Computed values

BaMg<sub>2</sub>P<sub>2</sub> in I4/mmm, No. 139 by DFT-LDA => theoretical E<sub>gap</sub> 0.61 eV
CdI2-type zirconium ditelluride, +3% uniaxial strain along [11-20] by r2SCAN+D3(BJ) => mean density of states in a window of roughly ±0.2 eV centred on E<sub>F</sub> 0.191 states/eV per atom, average Fermi velocity 3.635 10⁵ m/s, elastic strain energy 5.694 meV/atom, stress along the uniaxial loading direction (positive for tension) 1.975 GPa